Computed values

Compound	System	Theory	Remark	Quadrupole coupling C_Q of ¹⁷O [MHz]	Field-gradient asymmetry η
amorphous InGaZnO4 with a low mass density of 4.75 g cm⁻³	O atom (neighbours Ga at 1.92 Å (which has 3 O), Zn at 2.03 Å (4 O), In at 2.23 Å (5 O), In at 2.33 Å (5 O); 2.68 Å from the defect) at interstitial H (charge -1; as H on metal; nearest metals Ga at 1.6 Å, In at 2.2 Å, Zn at 3.5 Å, Zn at 3.8 Å and In at 4.0 Å)	HSE06 on r2SCAN geometries	such values missed their lab check; a learned potential made the glass; usually not the lowest form at this charge	-3.33	0.62